First-principles data

compound  symmetry  case  method  remark  result
a-Si3N4 slab terminated by NH2 (4.3 nm⁻²) and NH (4.3 nm⁻²)  -  reaction [C4H10N]H* + RuO4 → [C4H10N]ORuO2(OH)* at a full inhibitor layer of butylamine (bound by BuNH2 → C4H11N*; 1.7 per nm²), lateral cell area 1.16 nm², under 10 Pa of gas  transition-state theory on r2SCAN+rVV10  not checked against measurements; its edge-sharing tetrahedra may be unusually reactive; one patch of a glass that a learned potential made; the adsorbed precursor is ionized, so this holds only at about one per cell; the slab has a lower form; with estimated vibrations  log10 of the net rate per site in s⁻¹ at 150 °C, for this reaction in the absence of competing ones 1.5; log10 of the net rate per site in s⁻¹ at 250 °C, for this reaction in the absence of competing ones 3.0; log10 of the net rate per site in s⁻¹ at 350 °C, for this reaction in the absence of competing ones 2.8
amorphous In2O3 (a-In2O3)  -  O atom (bonded to 4 In at 2.10 to 2.22 Å), no defects, quench #3  LAK on r2SCAN geometries  such values missed their lab check; a learned potential made the glass  ¹⁷O quadrupole coupling constant (C_Q) 1.86 MHz
gaseous PCl2(SH)  -  name: dichloro(sulfanyl)phosphine  binary-encounter-Bethe (BEB) theory on Hartree-Fock orbitals with an ωB97M-V threshold  not checked against measurements  rate coefficient for ionization by electron impact (Maxwell–Boltzmann distribution, k_BT_e = 2 eV) 3.1e-16 m³/s; rate coefficient for ionization by electron impact (Maxwell–Boltzmann distribution, k_BT_e = 3 eV) 2.7e-15 m³/s; rate coefficient for ionization by electron impact (Maxwell–Boltzmann distribution, k_BT_e = 5 eV) 1.8e-14 m³/s; rate coefficient for ionization by electron impact (Maxwell–Boltzmann distribution, k_BT_e = 10 eV) 9.4e-14 m³/s
one Ru atom on free-standing monolayer 1H-WSe2 with a vacancy of one W and all its six Se neighbours  -  -  HSE06+rVV10 on r2SCAN+rVV10 geometries  the same calculation in r2SCAN+rVV10 missed its lab check; the empty opening is metastable  E_b at the lowest-energy site, relative to the free atom (positive = bound) 6.40 eV; energy at the global minimum site vs. adatom on the pristine sheet -4.46 eV
isolated Rh atom on defective free-standing ML 1H-MoTe2 (one V_Te, upper Te sublayer)  -  at its adsorption site for approach from above, sheet supercell of 62 atoms  HSE06+rVV10 on r2SCAN+rVV10 geometries  -  HOMO energy relative to the vacuum level on the atom's side -5.17 eV; bottom empty electronic level, measured from the vacuum level on the side where the atom sits -4.18 eV
one Na atom on free-standing monolayer GaSe with one Se vacancy in the upper face  -  where it lands from above, in a periodic sheet of 63 atoms  HSE06+rVV10 on r2SCAN+rVV10 geometries  -  HOMO energy relative to the vacuum level on the atom's side -4.44 eV; bottom empty electronic level, measured from the vacuum level on the side where the atom sits -3.63 eV
thiospinel CuIr2S4  Fd-3m, cubic  r2SCAN lattice parameters and atomic positions  r2SCAN + SOC  -  ballistic conductance per unit area across the (001) plane 0.267 ×10¹⁵ S/m²; ballistic conductance per unit area across the (110) plane 0.281 ×10¹⁵ S/m²; ballistic conductance per unit area across the (111) plane 0.284 ×10¹⁵ S/m²
WF6 adsorbed on α-quartz SiO2(0001) with 9.7 geminal silanols per nm²  -  coverage 0.70 per nm², intact  rev-vdW-DF2//r2SCAN+rVV10  the same calculation in r2SCAN+rVV10 missed its lab check  adsorption energy (negative if bound) -0.23 eV
clean tungsten (110) surface  -  tetrakis(dimethylamido)hafnium adsorbed on a full inhibitor layer of 1,2,4-triazole (bound by triazole → C2H3N3*; 2.7 per nm²), less one molecule per cell,, lateral cell area 1.48 nm², under 10 Pa of gas  transition-state theory on optB88-vdW//r2SCAN+rVV10  not checked against measurements; with estimated vibrations  lg θ_eq for molecular adsorption at 250 °C, with no reactions considered -1.4
anatase (TiO2)_16 containing 1 substitutional Sn at Ti positions  -  space group P-4m2, zero stress  r2SCAN+rVV10  not checked against measurements  ⟨Ti–X⟩ bond length 1.947 Å; effective number of nearest neighbors around Ti 5.9; ⟨Sn–X⟩ bond length 2.026 Å; effective number of nearest neighbors around Sn 6
[Nb(C4H4O6)(OH)3(H2O)] in water  -  distorted octahedral, singlet, ligand bound by 1 alcohol O and 1 carboxyl O, protonated at alcohol O and carboxyl O; ligand, in any protonation state: L-tartrate  ωB97M-V/SMD//B3LYP-D4 with no outer waters  -  ε_HOMO -10.226 eV; ε_LUMO (orbital may be diffuse) 0.442 eV; Gibbs energy of solvation in a continuum solvent -180.4 kJ mol⁻¹; dipole moment μ 10.83 D
(110) surface of molybdenum with a 2×1 superstructure of oxygen in threefold hollows at half-monolayer coverage  -  C atom (in C3H9Si; bonded to 3 H and Si; one of 3 alike) of the adsorbed product of the step SiMe3(NMe2) → SiMe3* + NMe2*, at a coverage of 0.89/nm²  r2SCAN ΔSCF on r2SCAN+rVV10 geometries  its lab check passed, but had no case like this; the product may have lower forms; the hole is probably overscreened in this small cell  BE(C 1s) relative to the Fermi edge with single-line experimental calibration 284.36 eV
zinc blende GeSi  F-43m, cubic  Sb substituting for Ge, ordered model, q = +1, n_def = 1×10²⁰ cm⁻³, without phonon-carrier scattering  HSE06 (partly with r2SCAN force constants) + T-matrix and Boltzmann transport  the same calculation in r2SCAN missed its lab check on dopants that give free carriers; the real, disordered material conducts heat much less well  phonon thermal conductivity k_ph at 300 K for a Casimir length of 20 nm 9.21 W/mK; phonon thermal conductivity k_ph at 300 K for a Casimir length of 100 nm 21.6 W/mK; phonon thermal conductivity k_ph at 300 K for a Casimir length of 1000 nm 44.3 W/mK
amorphous HfO2 with 6.7 OH per nm²  -  reaction TiCl4 → TiCl3* + Cl*, 1.19 nm² cell  r2SCAN+rVV10  this method missed its lab check on barriers; a lower path may exist; a proton moves first, over the path's highest saddle; includes a surface proton's move; one patch of a glass that a learned potential made; other bonds change too; the adsorbed molecule has a nearly broken bond  energy barrier with respect to the adsorbed state 0.57 eV
P21/c monoclinic phase of ZrO2 with Al dopants on 6.25% of cation sites and Ta co-dopants on 6.25%  -  epitaxial constraint: polar phase (001), biaxial strain 0%, orientation of lowest energy for this phase, 1 SQS, Zr28Al2Ta2O64  DFT-r2SCAN  not checked against measurements  shortest cell edge in the pseudocubic setting 5.030 Å; median of the three pseudocubic lattice parameters 5.281 Å; length of the longest pseudocubic cell edge 5.295 Å
h-BN  -  H at an interstitial site complexed with H at an interstitial site, at the measured lattice, charge -1, spin 1/2, about C2h symmetry, nucleus: N with 3 B at 1.44 to 1.45 Å, 3.49 Å from the atom with the most spin, mean of 2 alike  r2SCAN on HSE06 geometries  this charge is never the stable one; in a test radical the isotropic part was over 25% off the all-electron value  ¹⁴N isotropic hyperfine coupling constant 0.15 MHz; ¹⁴N anisotropic hyperfine constant b (A∥ = a + 2b) 0.25 MHz